r2SCAN+rVV10+SOC gives N_C (next to 6 Ti) in TaNb4Ti2C7 (space group R-3m, No. 166) (N doping level: 14.3%) a density of states within about 0.4 eV of the Fermi level of 0.338 states/eV per atom. HSE predicts that Zr3CoPtNiAl3 (space group P3, No. 143) (remark: doubtful: the average over energy may be far from the value at the Fermi level itself, and can even change the other way) has a density of states within about 0.4 eV of the Fermi level of 0.299 states/eV per atom.